DFT results

CdZn2O3 in Cc, neutral Cd vacancy, 36-atom cell, from the pure elements
functional: PBEsol
defect formation energy: 4.5 eV

BaPbRhGe2 in Fmm2, orthorhombic
functional: r2SCAN
V/N: 24 Å³/atom

ordered In0.25Ga0.75P in P-4m2, tetragonal, neutral P antisite on the In site, periodic cell with 32 atoms
functional: PBE0+SOC
calculated gap between the highest occupied and lowest unoccupied levels: 1.240 eV

Cu10In5B5Se18Br2 in P1, triclinic, near configuration
functional: CAM-B3LYP
calculated maximum gap around the Fermi energy: 3.486 eV
calculated gap between the highest occupied and lowest unoccupied levels: 3.486 eV

SrCaHgP2 in Cmc21, orthorhombic
functional: vdW-DF-C09
calculated bandgap: 0.6 eV

AcZn2VN4 in I-42m, (100) surface, 5.3 Å film
functional: BEEF-vdW
ionization energy: 4.8 eV

TiPdGe in P-6m2, hexagonal, neutral Ge vacancy, periodic cell with 36 atoms
functional: r2SCAN
mean outward relaxation of the nearest neighbours around the defect: -0.167 Å
largest atomic shift in the host crystal: 0.167 Å

ZnGePAs in Cc, (010) surface, 15.7 Å film
functional: HSE06
surface energy per unit area: 0.7 J/m2

BeCd3O4 in Pmn21, orthorhombic, Cu atom occupying a Cd lattice site (site 2 of 2), substituted fraction x = 1/12
functional: HSE06
remark: doubtful: it includes the strain energy of another functional's geometry
energy of substitution: 1.2 eV

La2Ir4ZnGe3 in P-4m2, neutral N interstitial, 30-atom cell, from the pure elements
functional: PBEsol
defect formation energy: 0.7 eV

Fe2RhAu in I4/mmm, tetragonal
functional: PBEsol+SOC
net magnetic moment μ: 1.6 Bohr magnetons per atom

Zr2TiS6 in C2/m, monoclinic, 2D sheet, layer count 2
functional: HISS
EA: 5.4 eV

Mo7Ag in P4/mmm, tetragonal, neutral Mo vacancy (site 3 of 3), supercell of 32 atoms, under molybdenum-rich conditions
functional: PBEsol
defect formation energy: 3.0 eV

(110)-oriented ZrMnRh2 surface in Fm-3m, cubic, t_film = 4.4 Å
functional: HSE06
work function Φ: 4.0 eV

Fe5Al8 in I-43m, cubic, Mn atom occupying an Al lattice site (12-fold site), substituted fraction x = 1/16
functional: HSE06
remark: doubtful
net spin magnetic moment per cell: 23.22 Bohr magnetons

SrScCuTe3 in Cmcm, (110) surface, 12.1 Å film
functional: SevenNet-l3i5 (machine-learned potential)
surface energy per unit area: 0.4 J/m2

MgPd3Au12 in P4/mmm, tetragonal, neutral Mg antisite on the Au site (site 4 of 5), periodic cell with 32 atoms
functional: r2SCAN
mean outward relaxation of the nearest neighbours around the defect: -0.006 Å
largest atomic shift in the host crystal: 0.175 Å

RbKAuSb in Ama2, orthorhombic
functional: HSE06
calculated maximum gap around the Fermi energy: 1.590 eV
calculated gap between the highest occupied and lowest unoccupied levels: 1.590 eV

RhSbSe4 in C2/m, monoclinic, 2D sheet, layer count 3
functional: r2SCAN+D3(BJ)
ionization energy: 5.7 eV

Ti3Ir2Si3 in Cmcm, neutral Ti-on-Si antisite (next to 2 Ir and 7 Ti), 48-atom cell
functional: r2SCAN+SOC
DOS near EF (about ±0.4 eV): 0.613 states/eV per atom

Rb2WBr6 in Fm-3m, cubic
functional: optB88-vdW
DOS near EF (about ±0.2 eV): 1.218 states/eV per atom

Rh2Ni2AsP in P4mm, Bi substituting for As, 1 in 4
functional: HISS
DOS near EF (about ±0.4 eV): 0.114 states/eV per atom

Sr4NiS6 in R-3c, rhombohedral
functional: HSE06
ΔEf: -1.6 eV per atom

MgBeSi2As4 in I-4, tetragonal, Sn atom occupying a Si lattice site (site 2 of 2), substituted fraction x = 1/16
functional: HSE06
calculated maximum gap around the Fermi energy: 1.770 eV
calculated gap between the highest occupied and lowest unoccupied levels: 1.770 eV

Mo2S3Te in P2/m, sheet, 3 layers
functional: HSE06+D3
mean nearest-neighbour distance: 2.431 Å
vertical height h between the lowest and highest atoms: 16.56 Å
average interlayer spacing: 6.549 Å

(010)-oriented Ag2AuGaF6 surface in C2/m, monoclinic, t_film = 17.1 Å
functional: r2SCAN
EA: 4.9 eV

WNiAl2 in Fm-3m, Cu substituting for Ni, 1 in 8
functional: r2SCAN
length of lattice vector a: 6.021 Å
mean dopant-site bond length (CN = 8): 2.655 Å
volumetric strain based on volume per atom: 0.427 %

(11-20)-oriented TaCrAlC surface in P-6m2, hexagonal, t_film = 7.4 Å
functional: LDA
net magnetic moment μ: 0.4 Bohr magnetons per atom

La3Bi2Se in P-3m1, trigonal
functional: PET-OMat-S (machine-learned potential)
ΔEf: -1.3 eV per atom

Sc6AlN7 in R-3, rhombohedral, P atom occupying a N lattice site (next to 6 Sc), substituted fraction x = 1/14
functional: HSE06
calculated maximum gap around the Fermi energy: 0.737 eV
calculated gap between the highest occupied and lowest unoccupied levels: 0.737 eV

Al5P2As2Sb in Cm, (010) surface, 4.0 Å film
functional: HSE12s
calculated bandgap: 2.6 eV

ZrPtSi2 in P21/m, neutral Si vacancy (8-fold site), 32-atom cell, from the pure elements
functional: PET-OMAD-S (machine-learned potential)
defect formation energy: 1.3 eV